Calculated properties

[r²SCAN] YZr2Ni9 in P4/mmm, no. 123: unscreened intraband plasma energy = 3.36 eV, lowest bare plasma energy over all polarisations = 3.17 eV, lowest-energy plasmon = 9.86 eV, solar absorptance of an opaque sample = 42 %, luminous transmittance of a 10 nm thick film = 11 %, spectral width of the hyperbolic regime = 0.00 eV
[r²SCAN] Cs2YCd3F12 in R-3m, no. 166: unscreened intraband plasma energy = 1.12 eV, lowest bare plasma energy over all polarisations = 0.15 eV, lowest-energy plasmon = 1.09 eV, width of the transparency window above the plasmon = 0.52 eV, solar absorptance of an opaque sample = 88 %, luminous transmittance of a 10 nm thick film = 96 %
[r²SCAN] Y5Mg4Al4 in I4/m, no. 87: unscreened intraband plasma energy = 2.20 eV, lowest bare plasma energy over all polarisations = 2.13 eV, lowest-energy plasmon = 12.64 eV, localised surface plasmon Q factor (−ε1/ε2) for 633 nm light = 0.24, solar absorptance of an opaque sample = 40 %, luminous transmittance of a 10 nm thick film = 30 %
[r²SCAN+rVV10] GeTaS3 in Pnma, no. 62: unscreened intraband plasma energy = 2.17 eV, lowest bare plasma energy over all polarisations = 0.48 eV, lowest-energy plasmon = 0.93 eV, width of the transparency window above the plasmon = 0.00 eV, solar absorptance of an opaque sample = 65 %, luminous transmittance of a 10 nm thick film = 55 %
[r²SCAN] UNi4Al in F-43m, no. 216: unscreened intraband plasma energy = 2.82 eV, lowest-energy plasmon = 16.02 eV, solar absorptance of an opaque sample = 42 %, luminous transmittance of a 10 nm thick film = 19 %, ⟨ε2^inter⟩ (800–2500 nm) = 42
[r²SCAN] Ta3Ni2Pt3 in Immm, no. 71: unscreened intraband plasma energy = 4.41 eV, lowest bare plasma energy over all polarisations = 3.34 eV, lowest-energy plasmon = 14.78 eV, solar absorptance of an opaque sample = 40 %, luminous transmittance of a 10 nm thick film = 16 %, spectral width of the hyperbolic regime = 0.00 eV
[r²SCAN] Y2Ir9B6 in P6/mmm, no. 191: unscreened intraband plasma energy = 4.12 eV, lowest bare plasma energy over all polarisations = 3.99 eV, lowest-energy plasmon = 23.09 eV, solar absorptance of an opaque sample = 52 %, luminous transmittance of a 10 nm thick film = 34 %, spectral width of the hyperbolic regime = 0.00 eV
[r²SCAN] Y6SnSe2S3 in C2/m: unscreened intraband plasma energy = 2.72 eV, lowest bare plasma energy over all polarisations = 2.35 eV, lowest-energy plasmon = 16.84 eV, localised surface plasmon Q factor (−ε1/ε2) for 633 nm light = 0.08, solar absorptance of an opaque sample = 49 %, luminous transmittance of a 10 nm thick film = 52 %